When a regular Si-Si bond with added NH near the interface of SiO2 on Si0.5Ge0.5(001) strained to Si (located in Si₀.₅Ge₀.₅, interface 1 at a distance of 1.6 Å) is calculated with r²SCAN (remark: one site in one model; a lower structure may be missing; not checked against measurements), the binding energy of NH at the defect relative to a free NH radical (positive if bound), same charge 0 before and after is 4.86 eV, the binding energy of NH (positive for bound) referenced to the free NH radical, E_F at the valence-band maximum of Si₀.₅Ge₀.₅ is 4.86 eV, the energy released on binding a free NH radical, Fermi level at the middle of the Si₀.₅Ge₀.₅ band gap is 4.86 eV and the energy released on binding a free NH radical, E_F at the CBM of Si₀.₅Ge₀.₅ is 4.86 eV.

When an Ir dopant on a Zn site (IrZn) in wurtzite ZnO (spin-polarized, total moment 1 μB at charge state +2 and 2 μB at charge state +1) is calculated with HSE06 + one-dimensional multiphonon theory (remark: such values missed their lab check badly, and real capture can be far faster), the direct non-radiative multiphonon capture cross-section for electrons at 300 K, defect initially in charge state +2 is 1.3e-13 cm², the direct non-radiative multiphonon capture cross-section for electrons at 150 K, defect initially in charge state +2 is 3.2e-13 cm², the direct non-radiative multiphonon capture cross-section for electrons at 450 K, defect initially in charge state +2 is 7.7e-14 cm², the nonradiative electron capture coefficient at 300 K, direct multiphonon emission, for a center initially in charge state +2 is 3.2e-06 cm³/s and the thermal activation energy of σ_n near 300 K, electron capture at q = +2 is -0.03 eV.

We ran r²SCAN on Ni at the Σ5 (310)[001] symmetric tilt grain boundary in fcc Al (substituting for Al 1.8 Å from the boundary plane, one solute atom per 1.01 nm²) (remark: this method missed its lab check; may depend on the cell's size) and found that its segregation energy relative to a substitutional site in bulk Al (negative = favorable segregation) is -0.16 eV.

When the encounter complex of the gas-phase protolysis MoOF₄ + CH₃CH(CH₃)OH → MoO(CH₃CH(CH₃)O)F₃ + HF (singlet state) is calculated with PW6B95-D3(BJ)//ωB97X-D3(BJ) (remark: not checked against measurements), the relative enthalpy ΔH at 298 K (isolated reactants taken as zero) is -77.6 kJ mol⁻¹.

When the band of the C-H stretch of CH3 bonded to N (the lower in wavenumber of 2 such; one mode per cell) at the reacting site after the step SiMe3(NMe2) → SiMe3* + NMe2* on uncovered InAs(110) (1.6 nm² supercell) is calculated with PBEsol (remark: the product may have lower forms), the harmonic frequency is 2820 cm^-1.

We ran B3LYP-D4/C-PCM on the Si(OSiH₃)F₂-OSiH₃ SiO₂ cluster at the third intermediate of aqueous F⁻ cleavage of its Si-O bond (4 further explicit waters, etchant at 1 mol/L, associative path; at this point: adduct) and found that its length of the Si–O bond to the leaving group is 1.949 Å.

We ran harmonic transition-state theory on optB88-vdW//rev-vdW-DF2 on the reaction MoCp(CO)2* → Mo(CO)2* + (Cp)* on Mo(110) precovered with 11.4 O per nm² (1.75 nm² surface supercell) (remark: the same calculation in rev-vdW-DF2 missed its lab check on clean surfaces' barriers; the layer has a lower arrangement that the search missed; the barrier may be far too high, as the path may not begin at the reactant's lowest pose; the surface itself rearranges; the layer rearranges into a higher form than its reference, and a lower one may exist; the saddle is mainly another motion than the bond's breaking) and found that its log10(k_1/s⁻¹), forward step, T = 200 °C is -15.6, its log10(k_1/s⁻¹), forward step, T = 300 °C is -10.3 and its log10(k_1/s⁻¹), forward step, T = 400 °C is -6.6.

When a Ti atom (bonded to 4 Br, and to O and 2 Ru of the surface) of intact adsorbed TiBr4 on O-precovered Ru(0001) (0.25 ML, hcp sites, 2×2) (areal coverage of 0.99 per square nanometer) is calculated with RPBE ΔSCF on r2SCAN+rVV10 geometries (remark: not checked against measurements; partly dissociated, with a bond stretched by over 18%; at best metastable, as a reacted form is lower; a bond of the surface opens; less sure for a transition metal in a compound), the XPS chemical shift of Ti 2p3/2 vs. Ti bonded to 4 Br in TiBr₄(g) (adsorbate-free surface work function added) is -3.52 eV.

When one additional Co atom in an H-free amorphous SiOC network with 9% C (E_F = (E_VBM + E_CBM)/2) is calculated with r²SCAN (remark: not checked against measurements; the glass is a bond-switching model), the charge state with the lowest formation energy is 0.00 e.

When polar Pca2₁ ZrO₂ containing Eu on 6.25% of cation sites together with compensating O-site vacancies on 1.56% of O sites (fully relaxed, one Zr₃₀Eu₂O₆₃ SQS, uniform switching through the tetragonal P4_2/nmc structure) is calculated with r²SCAN (remark: the same calculation in r2SCAN+rVV10 missed its lab check; real films switch at far lower fields), the intrinsic coercive field from the maximum slope of the switching path, forward is 5.9 MV/cm and the backward intrinsic coercive field (maximum-slope estimate from the switching path) is 4.1 MV/cm.

We ran HSE06 on r2SCAN geometries on substitutional Bi on the As site at the Ga core of the Lomer edge dislocation in GaAs in F4̄3m, no. 216 (Burgers vector 1/2⟨110⟩, line along ⟨110⟩, glide plane (001), core structure: 5/7 ring, one defect per 16.0 Å of line) (remark: the same calculation in r2SCAN missed its lab check in Si; the crystal between the cell's cores is strongly sheared) and found that its defect–dislocation interaction energy at defect charge q = 0, with attraction counted as positive is 1.07 eV.

When the reaction of SiH₃(CH₃) with HF in water to give SiH₂F(CH₃) and H₂ (1 molar in pure water, molecules treated as undissociated, explicit solvent omitted) is calculated with r2SCAN-D4/SMD//B3LYP-D4 (remark: checked against only a few measurements; the continuum hydrates HF too weakly), the free-energy change ΔG from reactants to products at 25 °C is -107.4 kJ mol⁻¹.